Computed values

rock salt GaN with Li on 12.5% of the cation sites and Ta on 12.5% of the cation sites, stress-free, one quasi-random Ga36Li6Ta6N48 cell | DFT (r2SCAN) (remark: the same calculation in r2SCAN+rVV10 missed its lab check) | ΔE vs. wurtzite (B4) 424.1 meV per formula unit
amorphous InGaZnO4 generated with a cooling rate of 3 K/ps, O atom (bonded to 2 In and 1 Zn; 3.79 Å from the defect) at an O vacancy (charge +2; the missing O was bonded to 1 Ga and 2 Zn; nearest metals Zn at 2.1 Å, Ga at 2.1 Å, Zn at 2.9 Å, In at 2.9 Å and Ga at 3.1 Å) | DFT (r2SCAN) (remark: such values missed their lab check; a learned potential made the glass; includes a lasting rearrangement of the glass) | ¹⁷O quadrupolar coupling constant C_Q 4.55 MHz | asymmetry parameter η of the electric field gradient tensor 0.79
pristine anatase TiO2(101), ordered monolayer of C6H6O (R-OH → RO* + H*, R = phenyl, H* on a surface anion), surface density 5.17 molecules per nm², 2 in each cell | BEEF-vdW on rev-vdW-DF2 geometries (remark: this kind of calculation missed its lab check; such changes were mostly too negative) | ΔΦ (vacuum level shift, no band bending) -1.59 eV
orthorhombic ZrSi2 [Cmcm, orthorhombic], freestanding NW (wire axis ∥ [100], D = 0.59 nm), wire stoichiometry Zr2Si4, 6 atoms in the 1D unit cell | DFT (r2SCAN) (remark: this method missed its lab check on elements' work functions; magnetic here, unlike the bulk, perhaps spuriously) | work function 3.80 eV
In2O3 (amorphous), O atom (bonded to 3 In; 3.02 Å from the defect) at interstitial H (charge -1; as a hydroxyl; nearest metals In at 2.7 Å, In at 2.8 Å, In at 2.9 Å, In at 3.2 Å and In at 3.7 Å) | DFT (r2SCAN) (remark: such values missed their lab check; a learned potential made the glass; metals trap two of the electrons, and in HSE06 such forms are almost never as stable as charge +1) | ¹⁷O quadrupolar coupling constant C_Q 6.28 MHz | asymmetry parameter η of the electric field gradient tensor 0.20
zinc-blende ZnS [F-43m], N on S's site, charge -1, Td symmetry, atom: the defect's N, with 4 Zn as neighbours | DFT (r2SCAN) | Einstein wavenumber ν̃_E in the stiffest direction with the remaining atoms held fixed 544 cm⁻¹ | middle principal Einstein frequency of the atom with the rest of the lattice held fixed 544 cm⁻¹ | lowest principal Einstein frequency of the atom with the rest of the lattice held fixed 543 cm⁻¹
monoclinic HfO2 [P21/c], Al on Hf's site next to interstitial Cu, charge +1, spin 1/2, about C1 symmetry, nucleus: Al with 5 O at 1.79 to 2.13 Å and 1 Cu at 2.49 Å, part of the defect, 2.49 Å from the atom with the most spin | r2SCAN on HSE06 geometries (remark: the isotropic part lacks core polarization) | ²⁷Al isotropic hyperfine coupling constant -6.17 MHz | ²⁷Al anisotropic hyperfine constant b (A∥ = a + 2b) 0.69 MHz
amorphous mixed oxide of indium, gallium and zinc in the atomic proportions 3:2:1, O atom (bonded to 2 In, 1 Ga and 1 Zn; to 1 In, 1 Ga and 1 Zn without the defect; 2.43 Å from the defect) at interstitial H (charge -1; as H on metal; nearest metals In at 1.9 Å, In at 1.9 Å, Zn at 2.3 Å, In at 2.7 Å and Ga at 3.3 Å) | DFT (r2SCAN) (remark: not checked against measurements; a learned potential made the glass; usually not the lowest form at this charge; without the cell's charged background, about 0.2 eV higher per unit of positive charge; with the core hole its sign may differ) | O 1s BE shift (initial state only) vs. mean O BE of the defect-free film 0.56 eV | initial-state contribution to the O 1s binding energy shift, referenced to the same atom with no defect present 0.17 eV
interstitial H near the interface of amorphous SiO2 on monolayer MoS2, 0.4 Å into the monolayer MoS2 from interface 1, bonded to 1 O at charge +1, bonded to 1 H at charge -1 | HSE06+D3(BJ) (remark: one site in one model; shallow levels aren't counted; includes a wider rearrangement of the stack; the defect moves or rebonds away from this site; its depth differs with its charge) | most stable charge state for EF at the valence band maximum of monolayer MoS2 1 e | q_stable (EF = E_CBM of monolayer MoS2) -1 e
a single W adatom on Mo(110) with Pb in a quarter of its top layer | transition-state theory on RPBE with r2SCAN+rVV10's prefactor (remark: not checked against measurements; the adatom is metastable, as it's lower once it enters or rearranges the surface; the added element's arrangement is assumed; the prefactor is assumed, and may be tenfold off) | kex per path, adatom ↔ surface atom (T = 25 °C) 7.3e-13 s⁻¹ | kex per path, adatom ↔ surface atom (T = 100 °C) 6.5e-08 s⁻¹ | kex per path, adatom ↔ surface atom (T = 250 °C) 0.028 s⁻¹ | kex per path, adatom ↔ surface atom (T = 400 °C) 38 s⁻¹
Ni [Fm-3m], B step (close-packed, with a triangular microfacet) on the (111) surface, unreconstructed, one layer high | RPBE on rescaled PBEsol geometries (remark: not checked against measurements; fitted to a few narrow terraces) | step interaction parameter A (E_int/L = A/w² for step length L and terrace width w) 95 meV Å
the aqueous cleavage of the Si-O bond of Si(OH)F2-OSiH3 (a cluster model of SiO2) by water, 2 further explicit waters, in pure water, associative path | LC-ωPBE-D3(BJ)/SMD//B3LYP-D4 (remark: this method missed its lab check) | overall free-energy barrier ΔG‡ (25 °C, largest climb from the reactants or any earlier minimum) 56.2 kJ mol⁻¹ | base-10 logarithm of the per-bond Eyring rate (s⁻¹) in neat water at 25 °C 2.9
Bi on Ru's site in amorphous Ru80P20, mean over sites | RPBE on r2SCAN geometries (remark: the same calculation in r2SCAN missed its lab check; a learned potential made the glass; some hops end in hardly any well; some hops differ from the host atom's; only 2 sites gave a value; sites were chosen for an easy hop of the host's atom) | ΔEa vs Ru self-diffusion, vacancy hop (barrier difference − binding) -1.21 eV
Au [Fm-3m], Au vacancy at the 1/2⟨110⟩ 60° dislocation, Burgers vector 1/2⟨110⟩, line along ⟨110⟩, glide plane (111), one defect per 8.7 Å of line | r2SCAN on PBEsol geometries (remark: this method missed its lab check in other metals) | dislocation binding energy Eb (Eb > 0 means attraction) 0.04 eV
amorphous phase of SnO2, one N2 molecule, at one cell's bottleneck, in a ring of 6 Sn and 6 O atoms, centred 1.32 Å from the nearest atom of the undisturbed glass, closest contact N to O 2.26 Å, at the transition state | r2SCAN+rVV10 (remark: a learned potential made the glass; bonds of the glass change; for the intact gas, which may also react with the glass; a lower path may be missing) | highest harmonic frequency of the guest (host atoms fixed) 2340 cm⁻¹ | 2nd highest harmonic vibrational wavenumber of the guest in the rigid glass 420 cm⁻¹ | 3rd highest harmonic frequency of the guest (host atoms fixed) 390 cm⁻¹ | 4th highest harmonic vibrational wavenumber of the guest in the rigid glass 300 cm⁻¹ | 5th highest harmonic vibrational wavenumber of the guest in the rigid glass 260 cm⁻¹
amorphous indium-zinc oxide (1:3 In:Zn), Zn atom (neighbours O at 1.92, 1.97 and 2.27 Å; H at 1.59 Å; nearest metal Zn at 2.56 Å; 1.59 Å from the defect) at interstitial H (charge -1; as H on metal; nearest metals Zn at 1.6 Å, Zn at 1.7 Å, In at 3.0 Å, Zn at 3.0 Å and In at 3.1 Å) | LAK on r2SCAN geometries (remark: such values missed their lab check; a learned potential made the glass; the structure isn't a minimum in HSE06; usually not the lowest form at this charge) | C_Q(⁶⁷Zn) 45.0 MHz | asymmetry parameter η of the electric field gradient tensor 0.70
reactant complex of the gas-phase reaction Ru(C2H5)Cp(CO)2 + HOSiH2OSiH2OH → Ru(OSiH2OSiH2OH)Cp(CO)2 + C2H6, singlet; path: proton relay through the neighboring OH; second reactant: a molecular model of a pair of neighbouring silanols; surface modeled: silica | ωB97X-D3(BJ) | Mayer bond index of the H-C bond that the reaction creates 0.00 | d(H–O) for the bond formed by the reaction 2.41 Å | Mayer bond index of the H-O bond that the reaction creates 0.03
amorphous indium-zinc oxide (5:1 In:Zn), O atom (bonded to 3 In and 1 Zn; 2.78 Å from the defect) at an O vacancy holding one H (charge +1; as H on metal; the missing O was bonded to 3 In; nearest metals In at 2.0 Å, In at 2.3 Å, In at 2.3 Å, Zn at 3.0 Å and In at 3.4 Å) | HSE06 on r2SCAN geometries (remark: such values missed their lab check; a learned potential made the glass) | ¹⁷O quadrupolar coupling constant C_Q 3.30 MHz
alpha-quartz SiO2 [P3221, trigonal], defect pair of Mg incorporated on the Si sublattice and Sn incorporated on the Si sublattice (Mg_Si–Sn_Si), ground-state structure at each charge state q | hybrid DFT (HSE06) (remark: not checked against measurements) | E_f(strained) − E_f(unstrained) for q = -2 at EF = E_VBM, hydrostatic ΔV/V0 = -1.5% 84 meV | E_f(strained) − E_f(unstrained) for q = -2 at EF = E_VBM, hydrostatic ΔV/V0 = +1.5% -84 meV | ΔE_form (-2% biaxial strain, (001) plane, q = -2, EF at VBM) 258 meV | ΔE_form (+2% biaxial strain, (001) plane, q = -2, EF at VBM) -292 meV | E_form(ε = -1%) − E_form(ε = 0), uniaxial σ ∥ [100], q = -2, EF = EV, lowest-energy orientation 45 meV | E_form(ε = +1%) − E_form(ε = 0), uniaxial σ ∥ [100], q = -2, EF = EV, lowest-energy orientation -122 meV
amorphous In-Ga oxide (In:Ga = 2:1), O atom (bonded to 3 In and 1 Ga; 3.46 Å from the defect) at interstitial H (charge +1; as a hydroxyl; nearest metals Ga at 2.4 Å, Ga at 2.4 Å, Ga at 2.4 Å, In at 2.8 Å and In at 2.9 Å) | HSE06 on r2SCAN geometries (remark: such values missed their lab check; a learned potential made the glass) | ¹⁷O quadrupolar coupling constant C_Q -2.51 MHz
amorphous mixed oxide of indium, gallium and zinc in the atomic proportions 2:1:2, O atom (bonded to 1 In, 1 Ga and 1 Zn; 3.84 Å from the defect) at an O vacancy with one H 2.2 Å away (charge -1; as H on metal; the missing O was bonded to 1 In and 3 Zn; the metals nearest to the vacant site are Zn at 1.5 Å, In at 1.9 Å, Zn at 2.4 Å, Zn at 2.5 Å and Zn at 3.7 Å) | LAK on r2SCAN geometries (remark: such values missed their lab check; a learned potential made the glass; metals trap two of the electrons, and in HSE06 such forms are almost never as stable as charge +1) | ¹⁷O quadrupolar coupling constant C_Q 4.08 MHz
cubic RhAl [Pm-3m, cubic], phosphorus trapped by the aluminum vacancy, P with 8 Rh and 6 Al neighbors | DFT (r2SCAN) (remark: rough, from a coarse k-mesh) | relaxation volume ΔV_rel -0.5 Å³
diamond cubic Si, defect pair of In at a substitutional site and In at a substitutional site (In_Si–In_Si), total spin moment of 0 μB in the 0 charge state and 1 μB in the -1 charge state | HISS (remark: this method missed its lab check) | (0/1-) thermodynamic transition level above the valence band edge 0.94 eV | (0/1-) thermodynamic transition level below the conduction band edge 0.48 eV
an extra Ta atom in organosilicate glass (SiCOH) with two methyl groups to three Si, charge 0, mean over cells' lowest sites | DFT (r2SCAN) (remark: the glass is a bond-switching model) | Bader charge on the Ta atom 2.02 e | total magnetic moment 1 Bohr magnetons
amorphous mixed oxide of indium, gallium and zinc in the atomic proportions 1:4:1, O atom (bonded to 2 Ga and 1 Zn; 3.06 Å from the defect) at an O vacancy (charge +2; the missing O was bonded to 3 Ga; nearest metals Ga at 2.3 Å, Ga at 2.3 Å, Ga at 2.9 Å, Zn at 3.0 Å and Ga at 3.0 Å) | HSE06 on r2SCAN geometries (remark: such values missed their lab check; a learned potential made the glass; includes a lasting rearrangement of the glass; the sign means little, as η is near 1) | ¹⁷O quadrupolar coupling constant C_Q -5.04 MHz
the aqueous oxidation of the Ge-Si bond of GeH(SiH3)(OH)-SiH3 (a cluster model of SiGe) by H2O2 with HF, 3 further explicit waters, etchant at 1 mol/L, its parts already together, multistep oxidation | ωB97M-V/SMD//B3LYP-D4 (remark: this method missed its lab check) | G(reactant complex) − G(separated reactants) at 25 °C 20.9 kJ mol⁻¹ | Gibbs energy change at 25 °C on going from the separated reactants to transition state 1 (Si-F formation accompanied by 2 H transfers) 63.3 kJ mol⁻¹ | ΔG(INT) vs. separated reactants (bond intact, 25 °C) 16.0 kJ mol⁻¹ | Gibbs energy of the second transition state relative to the separated reactants (Ge-O forms, Si-O forms, Ge-Si breaks, O-O breaks and 2 H transfers, 25 °C) 76.5 kJ/mol | Gibbs free energy of the product complex relative to the separated reactants at 25 °C -437.4 kJ mol⁻¹
ZB GaAs, Ni incorporated on the Ga sublattice (Ni_Ga), neutral defect with 3 unpaired electrons | HSE06 (partly with r2SCAN force constants) + T-matrix and Boltzmann transport (remark: the same calculation in r2SCAN missed its lab check; leaves out scattering by the defect's spin or reorientation; from a small supercell, whose images affect the defect strongly) | lattice thermal conductivity (LTC) with 1 × 10^17 defects/cm^3 at T = 300 K 46.1 W m-1 K-1 | 300 K lattice thermal conductivity at a defect density of 1E18 cm-3 45.5 W m-1 K-1 | phononic thermal conductivity at 300 K with 1 × 10¹⁹ defects per cubic centimetre 41.8 W m-1 K-1 | phonon thermal conductivity at 300 K and a defect density of 1 × 10²⁰ cm⁻³ 29.2 W m-1 K-1 | lattice thermal conductivity at 300 K for a defect concentration of 1 × 10²¹ cm⁻³ 12.3 W m-1 K-1
dissociation of adsorbed O2 into 2 adsorbed O atoms on Ir(100) | harmonic transition-state theory on optB88-vdW//rev-vdW-DF2 (remark: the same calculation in rev-vdW-DF2 missed its lab check on barriers; it probably has a faster way to split) | 200 °C forward rate constant, log10(k/s⁻¹) 12.6 | 300 °C forward rate constant, log10(k/s⁻¹) 12.7 | 400 °C forward rate constant, log10(k/s⁻¹) 12.8 | log₁₀(k_−1/s⁻¹), reverse step, per site with θ = 1 for each reacting adsorbate, T = 300 °C -7.2 | log10 of the reactive sticking coefficient at 300 °C 0.0
oxygen vacancy near the a-HfO2/a-SiO2 interface (model 2), 0.3 Å into the a-HfO2 from interface 1 | TASK (remark: one site in one model; a metastable level in HSE06; a lower structure may be missing; the same calculation in HSE06 missed its lab check) | (+2/+1) charge transition level above the a-HfO2 VBM 4.33 eV
AlN [P63mc, hexagonal], ordered alloy with Sn substituting for 1 of 8 Al atoms, wurtzite-type Al7SnN8, charge-neutral Cm cell, uniaxial tensile stress along [0001] | DFT (r2SCAN) (remark: the cell distorts with no load, and only one orientation of that was followed) | strain energy at 1% tensile strain 1.1 meV/atom | strain energy at 2.5% tensile strain 6.6 meV/atom | strain energy at 5% tensile strain 26.3 meV/atom | strain energy at 7.5% tensile strain 58.2 meV/atom | strain energy at 10% tensile strain 100.4 meV/atom | strain energy at 11.2% tensile strain 124.3 meV/atom
WOF3 adsorbate on a tetragonal WSi2(112) slab with Si termination and a pre-existing O adlayer of 12.1 atoms nm⁻², A = 1.24 nm² | rev-vdW-DF2 (remark: this method missed its lab check on clean surfaces; the surface itself rearranges; the layer rearranges into a higher form than its reference, and a lower one may exist; may include a further rebuilding of the surface) | adsorbate binding energy (negative = attractive) -1.74 eV
GaN(0001) surface precovered with 3/4 ML OH and 1/4 ML H2O atop Ga, with 3.8 HCl per nm² then adsorbed, cell area 1.05 nm² | r2SCAN+rVV10 (remark: a rebuilt layer, which a real surface needn't reach; the polar slab has an unscreened field; the starting surface has a lower form) | post-modification mean Bader charge of surface Ga bound to 1 added Cl 1.69 e